vdW-DF3-opt2 run on AsSeBr (P2₁/m, No. 11) finished: lowest optical phonon at the zone centre (negative if imaginary) = 64.98 cm⁻¹
PET-OMat-S (machine-learned potential) run on Ti₂RuNiAl₂ (P-6m2, No. 187) finished: elastic constant C44 = 10.86 GPa, Poisson's ratio (Hill average) = 0.413, longitudinal speed of sound in a polycrystal = 5.536 km/s, transverse speed of sound in a polycrystal = 2.134 km/s, elastic Debye temperature = 295.2 K
SevenNet-l3i5 (machine-learned potential) run on Cu₂InGaSe₄ (I-42m, No. 121) (remark: without LO-TO splitting) finished: highest zone-center phonon = 230 cm⁻¹
HSE06 run on Na₃In₃SeS₅ (P31m, No. 157), at 1 GPa finished: calculated band gap = 2.84 eV
MS0 run on CsOsF6 (R-3) finished: largest spin moment on one atom = 2.262 μB
PBEsol run on TiNiSi (P4/nmm, No. 129) finished: formation energy = -0.84 eV per atom
rigid-ion Morse (force field) run on MgZnO2 (R3m), at 5 GPa finished: volume = 11.5 Å³ per atom
r2SCAN run on Ti₄Ni₃PtGe₄ (P-43m, No. 215) finished: density = 7.602 g/cm³, mean distance to the nearest neighbour = 2.458 Å, lattice constant a = 5.712 Å, mean distance from Pt to its 8 nearest neighbours = 2.542 Å, mean distance from Ni to its 8 nearest neighbours = 2.451 Å
LDA run on RhTaO₄ (Cmmm, No. 65) finished: volume = 10.8 Å³ per atom
LDA run on Ca4Po3Te (Pm-3m) finished: bulk modulus = 41 GPa
SG4 run on Sc2PbSnO6 (R3) finished: calculated band gap = 2.27 eV
PBEsol+SOC run on Fr₄ZnSb₂ (R-3m, No. 166) finished: lowest optical phonon at the zone centre (negative if imaginary) = 18.90 cm⁻¹
SCAN+rVV10 run on Ba₂CaTe₃ (P-3m1, No. 164) finished: formation energy = -1.95 eV per atom
PBEsol run on PtAu₂Zn (P4mm, No. 99), on the lattice of NiAu2Zn finished: resistivity times mean free path, ρλ (along c) = 9.351 10⁻¹⁶ Ω m²
r2SCAN+D3(BJ) run on ordered BeTe₀.₇₅S₀.₂₅ (Pm, No. 6) finished: volume = 21.7 Å³ per atom
PBEsol run on Al3PAsSb (P3m1), +1.6% biaxial strain in the (11-20) plane (remark: without LO-TO splitting) finished: highest zone-center phonon = 410 cm⁻¹
r2SCAN run on TiTaCu (P4/nmm, No. 129), at 9 GPa finished: density of states within about 0.2 eV of the Fermi level = 0.850 states/eV per atom
r2SCAN run on Ni₅Si (C2/m, No. 12) finished: magnetic moment = 0.29 μB per atom
HSE12s run on Zn₃Si (P6₃/mmc, No. 194) finished: lowest optical phonon at the zone centre (negative if imaginary) = -49.41 cm⁻¹
PBEsol+D3(BJ) run on Cu2ZnIn2S5 (Cm) finished: calculated band gap = 0.00 eV
AM05 run on K₃RbGe₂As₄ (Cm, No. 8), -2% uniaxial strain along [100] finished: calculated band gap = 0.88 eV
SOGGA run on Zr₃ON (R-3, No. 148) finished: formation energy = -1.95 eV per atom
optB88-vdW run on CaC₂N₂SeS (P-1, No. 2) (remark: doubtful: it includes the strain energy of another functional's geometry) finished: energy of mixing from CaC2N2S2 and CaC2N2Se2 in the C2/c structure = 5.347 meV/atom
r2SCAN run on NaCa₂CsCl₆ (R3, No. 146) finished: static dielectric constant = 7.3